monoclinic Zn3TeSe2 [Cc, monoclinic] by HSE06 with spin-orbit coupling where it matters, over all directions => conduction-band effective mass 0.13 m₀
WSi2N4/MoTe2 bilayer by r²SCAN+rVV10 => binding energy Eb 18.9 meV Å⁻², d_int 3.63 Å, interface dipole potential step -0.142 eV
P-4m2 AlInP2(001) [zincblende (100)] on a Pm-3m SrTiO3(100) substrate, lattice match 3 by r²SCAN+rVV10 => W_sep 1.21 J/m2, closest atomic contact across the interface 2.12 Å, interfacial dipole energy -0.216 eV
film of P-3m1 Pr2O3(0001) on F-43m BP(110), lattice match 3 by r²SCAN+rVV10 with HSE06 band edges (remark: 4f levels left out) => Ev(Pr2O3) - Ev(BP) -2.34 eV, Ec(Pr2O3) - Ec(BP) 0.910 eV
Ga(010) on a Ti-terminated Ti2SC(0001) (211 MAX type) substrate by r²SCAN+rVV10 => W_sep 3.57 J/m2, work of adhesion (capped at twice the metal surface energy) 2.64 J/m2, contact angle 0 deg, metal–substrate distance 2.08 Å
P6/mmm MgB2(0001) on I-42m Cu2HgSiTe4(103) by r²SCAN+rVV10 (remark: this method failed a lab check: work of separation) => W_sep 1.48 J/m2
film of Fm-3m NaBr(110) on I4/mmm Tb2O2Te(103) by r²SCAN+rVV10 with HSE06 band edges (remark: 4f levels left out) => Ev(NaBr) - Ev(Tb2O2Te) -3.08 eV, Ec(NaBr) - Ec(Tb2O2Te) 0.496 eV
Im-3m Na(110) on I4/mcm Ta5Si3(101) by r²SCAN+rVV10 => W_sep 1.34 J/m2, closest atomic contact across the interface 2.86 Å, contact potential difference -1.29 eV